Calculated properties

r2SCAN run on NaLiS in P213 finished: V/N = 20.5 Å³/atom
r2SCAN+D4 run on CH₃PCl₃ in P1 finished: V/N = 18.7 Å³/atom
r2SCAN+U run on LuCuFeO₄ in Cm finished: V/N = 12.0 Å³/atom
r2SCAN+rVV10 run on Ag₂WSe₄ in I4̄ finished: V/N = 25.6 Å³/atom
r2SCAN+rVV10 run on PaO₂Cl in Cmcm finished: V/N = 15.4 Å³/atom
r2SCAN+rVV10 run on AgHg₂O₂Cl in P6₂22 finished: V/N = 19.6 Å³/atom
r2SCAN run on Na2NiCoO4 in P-1 finished: V/N = 9.5 Å³/atom
r2SCAN+rVV10 run on BaSrSnS₄ in P2₁/m finished: V/N = 28.1 Å³/atom
r2SCAN run on Ti₄MnN₂ in I4/mmm finished: V/N = 11.7 Å³/atom
r2SCAN run on VRu₃PtBe₃ in R3̄m finished: V/N = 11.6 Å³/atom
r2SCAN+U run on Sr₃Fe₂O₅ in Cmmm finished: V/N = 14.2 Å³/atom
r2SCAN run on ordered W₀.₅Mo₀.₅Pt in P4/mmm finished: V/N = 15.2 Å³/atom